crystal & case & theory & remark & stable charge across the gap of In0.5Ga0.5As [e] \\
\hline
Ga dangling bond (backed by two As and one O) with added Cl near the interface of Al2O3 on cation-terminated In0.5Ga0.5As(001) & 0.4 Å below interface 1 on the In$_{0.5}$Ga$_{0.5}$As side, top Al$_{2}$O$_{3}$/cation-terminated In$_{0.5}$Ga$_{0.5}$As(001) interface & DFT (r2SCAN) & one site in one model; shallow levels aren't counted; a lower structure may be missing & 0.00 \\